Within r²SCAN, face-centered cubic Cu(100) with randomly deposited, annealed Ti at an areal density of 7.8 atoms/nm² (sample-averaged (N = 2), 102 Å² surface area per cell) (remark: the added atoms have clustered) is found to have a mean length of the Cu–Ti bonds joining the added atoms to the substrate of 2.68 Å.